Computed values

[r²SCAN] orthorhombic Sc5ZrCo6 (Cmmm): plasma frequency = 4.29 eV, Fermi velocity v_F (rms) = 5.56 ×10⁵ m/s, product of resistivity and mean free path = 15.4 ×10⁻¹⁶ Ω m², lowest Drude plasma frequency = 4.07 eV, maximum plasma energy ħω_p = 4.50 eV, product of resistivity and electron mean free path along the most favourable axis = 14.1 ×10⁻¹⁶ Ω m²
[r²SCAN] cubic IrPdZnIn (F-43m): plasma frequency = 6.28 eV, Fermi velocity v_F (rms) = 7.50 ×10⁵ m/s, product of resistivity and mean free path = 10.6 ×10⁻¹⁶ Ω m²